formula, symmetry, theory, largest lasting moment of a d shell in the paramagnet [μB], largest instantaneous moment of a d shell [μB], mass enhancement of the quasiparticles
Mo2ZnC, R-3m, PBEsol+DMFT, 0.120, 1.756, 1.115